[MACE-MPA-0 (machine-learned potential)] RuNi2Cu2 (R-3m), (10-11) surface, d_slab = 6.6 Å: surface energy = 2.00 J/m2
[evGW0@PBEsol] KAg3ZrSe2S2 (Cmm2): calculated band gap = 2.15 eV
[HISS] AgInSe2 (R-3m), As substituting for In, 1 in 7: calculated widest gap near the Fermi level = 1.215 eV, calculated gap between filled and empty levels = 1.215 eV; vs experiment: undoped AgInSe2 (chalcopyrite, I-42d): band gap 1.24 eV
[PBEsol] SrCaCu2P2 (P-3m1), neutral Cu monovacancy, 24-atom simulation cell, with respect to the elemental phases: defect formation energy = 0.70 eV
[r2SCAN] orthorhombic zinc silicon nitride, Sb dopant on a Si site, 1 out of 8: net spin moment of the cell = 1 μB, largest spin moment on one atom = 0.200 μB
[SG4] cubic titanium disulphide (Fd-3m): shear modulus (Hill average) = 31.92 GPa, Young's modulus (Hill average) = 79.37 GPa, elastic constant C11 = 82.59 GPa, elastic constant C12 = 36.01 GPa, elastic constant C44 = 39.42 GPa, Poisson's ratio (Hill average) = 0.243
[vdW-DF3-opt1] CaZn2Bi2 (P-3m1), (10-11) surface, d_slab = 3.5 Å: ionization energy = 4.21 eV
[PBEsol] NiCu3Al2 (P3m1), Si substituting for Al (site 3 of 4), 25% Si: spin polarisation near the Fermi level = -9.03 %, largest spin moment on one atom = 0.288 μB
[PBEsol] MgY2 (P4/mmm), La substituting for Y (13-fold site), 1 in 16: density of states within about 0.4 eV of the Fermi level = 1.220 states/eV per atom
[r2SCAN] ZrIrCoZn (F-43m): energy of formation = -0.46 eV/atom
[HSEsol] NbNi2 (I4/mmm), (001) surface, 11.7 Å film: work function = 5.38 eV
[PBEsol] MgScPd6 (P4/mmm), neutral Pd antisite on the Mg site, 32-atom simulation cell: density of states within about 0.4 eV of the Fermi level = 0.860 states/eV per atom
[PET-OMAD-S (machine-learned potential)] Sc6As2Se3S (C2): volume = 19.3 Å³/atom
[AM05] Heusler LiNi2Ge (Fm-3m), Zn substituting for Ni, 1 in 16: density of states within about 0.4 eV of the Fermi level = 0.551 states/eV per atom
[rVV10] Ti2Sn3S6Se4 (C2/m), atomically thin sheet, 1 layer thick: cleavage energy = 0.35 J/m2
[PBEsol] WAl3 (Pmm2), Mn dopant on a W site, 1 out of 8: substitution energy = 0.01 eV
[r2SCAN] alpha-phosphorus(V) nitride (C2/c), Se dopant on a N site (site 3 of 3), 1 out of 30 (remark: doubtful: two programs disagree under PBEsol): substitution energy = 4.76 eV
[mBEEF] Ru5Pt4 (I4/mmm) (remark: doubtful: it includes the strain energy of another functional's geometry): energy of formation = -0.04 eV/atom
[r2SCAN+D3(BJ)] W3MoS5Te3 (Cm): calculated widest gap near the Fermi level = 0.808 eV, calculated gap between filled and empty levels = 0.808 eV
[r2SCAN+D3(BJ)-ATM] Sr3Zr2RuO9 (P4/mmm): density of states within about 0.4 eV of the Fermi level = 0.134 states/eV per atom, spin polarisation near the Fermi level = -82.06 %
[r2SCAN] delafossite copper(I) gallium oxide, P dopant on a Ga site, x_P = 25%: median energy of the optical transitions = 5.479 eV
[HSE06] chalcopyrite AgInS2 (I-42d), Ti substituting for In, 1 in 10 (remark: doubtful): calculated widest gap near the Fermi level = 1.218 eV; vs experiment: undoped AgInS2 (chalcopyrite, I-42d): band gap 1.9 eV (direct, at unspecified low temperature, electroreflectance)
[PET-MAD-S 1.6 (machine-learned potential)] Ba4MgIn (P4/mmm): volume = 48.4 Å³/atom
[PBEsol] A15 triniobium aluminide (Pm-3n), Ir dopant on an Al site, 1 out of 8: substitution energy = -1.35 eV